Calculated properties

Formula, Case, Functional, Remark, log10 of the relative uptake rate on Ru(0001) versus SiOCH at 150 °C, log10 of the relative uptake rate on Ru(0001) versus SiOCH at 250 °C, log10 of the relative uptake rate on Ru(0001) versus SiOCH at 350 °C
"bare Ru(0001) surface versus a methylated amorphous SiO2 surface used to model SiOCH, with 2.8 Si-CH3 and 1.4 OH per nm²", "initial uptake of dicarbonyl(cyclopentadienyl)cobalt after the inhibitor bis(dimethylamino)dimethylsilane (100 Pa; a layer with a one-molecule gap in each cell wherever it stays, which leaves SiOCH with none), 10 Pa precursor partial pressure", transition-state theory on rev-vdW-DF2//r²SCAN+rVV10 (no better than guessing on published processes), "this method missed its lab check on sticking probabilities; first steps on ideal surfaces, not a film's selectivity; one patch of a glass that a learned potential made; the slab may have a lower form; this approach missed its lab check on selectivity; uptake on Ru(0001) may be too high", 18.3, 15.6, 13.8